Simulation summary

Crystal & Space group & Theory & Remark & Mixing energy relative to LaCr2Si2C and LaCr2Ge2C in the P4/mmm structure [meV atom⁻¹] \\
\hline
Cr2LaSiGeC & P4mm, no. 99 & rev-vdW-DF2 & doubtful: it includes the strain energy of another functional's geometry & 10.38 \\